Simulation summary

- Ba1 O6 Pd1 Sr1 Zr1 (F-43m, No. 216): r2SCAN (remark: doubtful: the cell and its end members may not have kept one structure) ΔH_mix relative to Ba2ZrPdO6 (Fm-3m) and Sr2ZrPdO6 (Fm-3m) 5.081 meV/atom